Calculated properties

The reaction O-H* + O-Zn(OH)* → (O)2Zn* + H2O (condensation; following O-H* + ZnMe2 → O-ZnMe* + CH4 and then O-ZnMe* + H2O → O-Zn(OH)* + CH4; the grafted Zn is bonded to one O and one OH of the surface) on hexagonal wurtzite ZnO(0001) surface hydroxylated with 5.6 bridge-bonded OH per nm² (lateral cell area of 1.08 nm²) was studied in r2SCAN+rVV10 (remark: may be largely strain; the polar slab has an unscreened field), where its product-state bond length of the newly formed Zn–O bond equals 1.92 Å.